Calculated properties

formula  system  method  remark  ΔE_rxn of O vacancy filling (½F₂ reference, charge 0 → +1, EF = EC, negative when favored) [eV]  ΔE_rxn of O vacancy filling (½F₂ reference, charge +2 → +1, EF = EC, negative when favored) [eV]
fluorine substituting for oxygen in amorphous InGaZnO₄ with a low density of 4.75 g/cm³  on O site, pre-defect bond distances to Ga/In/In = 1.82/2.07/2.17 Å  DD-PBE0  a learned potential made the glass; not checked against measurements; one site in one model  -3.35  -6.67